Calculated properties

* V2Sb [I4/mmm]: PET-OMat-S (machine-learned potential) second-order elastic constant C44 63.29 GPa, Hill-averaged Poisson ratio 0.321, polycrystalline longitudinal elastic wave velocity vl 5.397 km s⁻¹, transverse acoustic velocity vT in polycrystalline form 2.773 km s⁻¹, θD^el 367.4 K
* tetragonal Pd3Fe [I4/mmm]: EAM (force field) second-order elastic constant C44 83.84 GPa, Hill-averaged Poisson ratio 0.371, polycrystalline longitudinal elastic wave velocity vl 4.954 km s⁻¹, transverse acoustic velocity vT in polycrystalline form 2.242 km s⁻¹, θD^el 312.2 K
* tetragonal Co4WTa5 [P4/mmm], lattice parameters set to Ta5WMo4 values: MACE-MPA-0 (machine-learned potential) second-order elastic constant C44 33.32 GPa, Hill-averaged Poisson ratio 0.383, polycrystalline longitudinal elastic wave velocity vl 3.446 km s⁻¹, transverse acoustic velocity vT in polycrystalline form 1.500 km s⁻¹, θD^el 196.5 K
* InAl4PSb4 [R3m]: MACE-MPA-0 (machine-learned potential) second-order elastic constant C44 20.55 GPa, Hill-averaged Poisson ratio 0.308, estimated Vickers hardness (empirical correlation) 3.471 GPa, polycrystalline longitudinal elastic wave velocity vl 4.413 km s⁻¹, transverse acoustic velocity vT in polycrystalline form 2.324 km s⁻¹, θD^el 252.1 K